DFT results

Q: What does r2SCAN give for a neutral Cd vacancy (site 3 of 4) in Cd4Hg3Te7 [Imm2] (28-atom cell, from the pure elements) (remark: doubtful: it includes the strain energy of another functional's geometry)?
A: The defect formation energy is 2.69 eV.

Task: estimate the r²SCAN+SOC result for neutral antisite palladium on the yttrium sublattice in YScPd2 [Fm-3m] (32-atom cell, from the pure elements) (remark: doubtful).
Answer: defect formation energy 0.79 eV

Q: What does HSE06 give for a neutral selenium-site vacancy (next to 3 Ga and 3 In) in In4GaTe3Se2 [Cm] (30-atom cell, from the pure elements) (remark: doubtful: it includes the strain energy of another functional's geometry)?
A: The defect formation energy is 1.15 eV.

Q: What does rMS-RPBEl give for a neutral Ta vacancy (next to 6 Mo, 2 Nb and 6 Ta) in Ta4NbMo3 [Pmmm] (32-atom cell, from the pure elements) (remark: doubtful: it includes the strain energy of another functional's geometry)?
A: The defect formation energy is 4.26 eV.

Q: What does r2SCAN give for a neutral Cu vacancy in MnCuZn6 [P4/mmm] (32-atom cell, from the pure elements)?
A: The defect formation energy is 0.60 eV.

Q: What does SevenNet-l3i5 (machine-learned potential) give for neutral antisite vanadium on the nickel sublattice (site 5 of 5) in VMnNi14 [P4/mmm] (32-atom cell, from the pure elements)?
A: The defect formation energy is -0.66 eV.

Task: estimate the r²SCAN+D3(BJ)-ATM result for neutral copper in an interstitial position in Cs2NaVO4 [P21/m] (32-atom cell, from the pure elements) (remark: doubtful: it includes the strain energy of another functional's geometry).
Answer: defect formation energy 3.29 eV

Task: estimate the MACE-MPA-0 (machine-learned potential) result for a neutral barium-site vacancy in BaAg2Sn3 [P6/mmm] (36-atom cell, from the pure elements).
Answer: defect formation energy 2.62 eV

Q: What does LDA give for neutral antisite silicon on the mercury sublattice in Tl2HgSiSe4 [I-42m] (32-atom cell, from the pure elements) (remark: doubtful: it includes the strain energy of another functional's geometry)?
A: The defect formation energy is 0.66 eV.

Q: What does PET-OMat-S (machine-learned potential) give for neutral interstitial selenium in Ta3MoS6Se2 [Imm2] (24-atom cell, from the pure elements) (remark: doubtful: it includes the strain energy of another functional's geometry)?
A: The defect formation energy is 2.54 eV.

Q: What does HSE06 give for a neutral niobium-site vacancy (next to 4 C and 2 N) in Ti2Nb2CN3 [P4mm] (32-atom cell, from the pure elements) (remark: doubtful: it includes the strain energy of another functional's geometry)?
A: The defect formation energy is 3.71 eV.

Q: What does r²SCAN+rVV10 give for a neutral selenium-site vacancy (next to 2 Ti and 1 Zr) in a sheet of ordered Zr0.25Ti0.75Se2 (36-atom cell, from the pure elements) (remark: doubtful: it includes the strain energy of another functional's geometry)?
A: The defect formation energy is 1.89 eV.

Task: estimate the r²SCAN+SOC result for neutral antisite selenium on the bismuth sublattice in Bi2InSe4I [C2/m] (24-atom cell, from the pure elements) (remark: doubtful: it includes the strain energy of another functional's geometry).
Answer: defect formation energy 2.05 eV

Q: What does HSE06 give for a neutral calcium-site vacancy in CaMg2Rh [Pnma] (32-atom cell, from the pure elements) (remark: doubtful: it includes the strain energy of another functional's geometry)?
A: The defect formation energy is 2.07 eV.

Task: estimate the PET-OMAD-S (machine-learned potential) result for a neutral indium-site vacancy (site 4 of 5) in ordered In0.625Al0.375Sb [Pm] (32-atom cell, from the pure elements).
Answer: defect formation energy 2.26 eV

Task: estimate the HSE06 result for a neutral oxygen-site vacancy in Ca6Sn2O [Fm-3m] (36-atom cell, from the pure elements) (remark: doubtful: it includes the strain energy of another functional's geometry).
Answer: defect formation energy 6.51 eV

Q: What does SevenNet-l3i5 (machine-learned potential) give for a neutral strontium-site vacancy (3-fold site) in Sr5BiAs2 [I4/mcm] (32-atom cell, from the pure elements)?
A: The defect formation energy is 1.51 eV.

Task: estimate the PET-OMat-S (machine-learned potential) result for a neutral Zn vacancy in Ba2Ag3ZnAl4 [P-4m2] (40-atom cell, from the pure elements).
Answer: defect formation energy 1.02 eV

Task: estimate the r²SCAN+D3(BJ)-ATM result for a neutral Mg vacancy (site 2 of 2) in Mg2Cd3ZnTe6 [Cm] (36-atom cell, from the pure elements).
Answer: defect formation energy 4.07 eV

Task: estimate the PBEsol result for a neutral carbon-site vacancy (next to 3 Si and 1 Sn) in SnSi6C2Ge5 [P1] (28-atom cell, from the pure elements).
Answer: defect formation energy -0.69 eV

Task: estimate the optB88-vdW result for a neutral platinum-site vacancy (4-fold site) in YPt2Ge2 [P4/nmm] (30-atom cell, from the pure elements) (remark: doubtful: it includes the strain energy of another functional's geometry).
Answer: defect formation energy 0.38 eV

Task: estimate the r2SCAN result for neutral oxygen in an interstitial position in PtAu2Cu3 [C2/m] (36-atom cell, from the pure elements).
Answer: defect formation energy 0.84 eV

Task: estimate the LDA result for neutral antisite magnesium on the gold sublattice (site 3 of 3) in Sr2MgAu4Ge3 [P-4m2] (30-atom cell, from the pure elements) (remark: doubtful: it includes the strain energy of another functional's geometry).
Answer: defect formation energy 1.15 eV

Q: What does PBEsol give for neutral interstitial lanthanum in Mg2La3Pt2AuIn [Amm2] (36-atom cell, from the pure elements)?
A: The defect formation energy is 3.15 eV.

Task: estimate the r2SCAN result for neutral antisite tin on the silicon sublattice (site 8 of 8) in Sn3GeSi8 [P3m1] (48-atom cell, from the pure elements).
Answer: defect formation energy 0.65 eV

Q: What does SevenNet-l3i5 (machine-learned potential) give for a neutral phosphorus-site vacancy in Ga4PAsSb2 [R3m] (32-atom cell, from the pure elements) (remark: doubtful: a label or description may not fit the structure that was computed)?
A: The defect formation energy is 1.72 eV.

Q: What does BLYP give for neutral antisite gold on the zinc sublattice in Pd2AuZn [P4/mmm] (32-atom cell, from the pure elements) (remark: doubtful: it includes the strain energy of another functional's geometry)?
A: The defect formation energy is 1.62 eV.

Task: estimate the SevenNet-l3i5 (machine-learned potential) result for a neutral tin-site vacancy in HfIrRhSn [I-4m2] (32-atom cell, from the pure elements) (remark: doubtful: it relaxed to a cell whose proportions differ from the given one's by over 8%).
Answer: defect formation energy 0.81 eV

Task: estimate the optB88-vdW result for a neutral oxygen-site vacancy (next to 1 Mg, 2 Sn and 1 Zn) in MgZn3Sn2O8 [C2/m] (28-atom cell, from the pure elements) (remark: doubtful: it includes the strain energy of another functional's geometry).
Answer: defect formation energy 4.65 eV

Task: estimate the PBEsol result for neutral antisite silver on the calcium sublattice in CaAg4P2 [P42/mnm] (28-atom cell, from the pure elements).
Answer: defect formation energy 3.83 eV

Task: estimate the HSE06 result for a neutral O vacancy in Ba2AuO2Cl [R-3m] (42-atom cell, from the pure elements) (remark: doubtful: it includes the strain energy of another functional's geometry).
Answer: defect formation energy 3.65 eV

Task: estimate the r²SCAN+rVV10 result for a neutral scandium-site vacancy (7-fold site) in CsSc3Cu2Te6 [C2/m] (36-atom cell, from the pure elements) (remark: doubtful: it includes the strain energy of another functional's geometry).
Answer: defect formation energy 4.80 eV